First-principles data

Rh1 Ta1 Zn1 (space group P6_3/mmc) was studied in r²SCAN, where its calculated VBM–CBM gap equals 0.0 eV. Within HSE06, AcAgAlNbO6 (space group R3) is found to have a calculated VBM–CBM gap of 4.0 eV. Within r²SCAN, La3 Mo1 O6 (space group P6_3/mcm) is found to have a calculated VBM–CBM gap of 0.8 eV. Cs1 Cu1 S1 (space group Cmcm) was studied in HSE06, where its calculated VBM–CBM gap equals 2.6 eV.